Simulation summary

TiInTl3GeO10 (space group P21/m); HSE; calculated lowest direct bandgap 1.88 eV; density ρ 8.57 g/cm³
Ta2LaNaO7 (space group Imma); HSE; calculated lowest direct bandgap 3.29 eV
Cd2Li5N3 (space group R-3m); HSE; calculated lowest direct bandgap 0.89 eV; calculated Eg (with SOC) 0.63 eV
Mg15Bi2Te12 (space group R-3); HSE; calculated lowest direct bandgap 2.42 eV; calculated Eg (with SOC) 2.07 eV
SnCa2Te3 (space group I4/mmm); HSE; calculated lowest direct bandgap 1.01 eV; calculated Eg (with SOC) 0.88 eV
Li2WO4 (space group I-42d); HSE; calculated lowest direct bandgap 6.55 eV; calculated Eg (with SOC) 6.46 eV; vs expt.: Li2WO4 (R-3): optical gap = 4.1 eV (direct allowed Tauc fit, UV-Vis Kubelka-Munk Tauc plot)
WMgRbN3 (space group Cmcm); HSE; calculated lowest direct bandgap 1.85 eV
Al2BeSiC3 (space group R3m); r²SCAN; calculated lowest direct bandgap 2.32 eV